Calculated properties

Q: What does LDA give for ordered Cs2Rb2Zn0.5Hg0.5Bi2 (space group C2/m, no. 12) (remark: doubtful: it includes the strain energy of another functional's geometry)?
A: The energy relative to the composition-weighted average of Cs2Rb2HgBi2 and Cs2Rb2ZnBi2 in their R-3m forms is 0.653 meV atom⁻¹.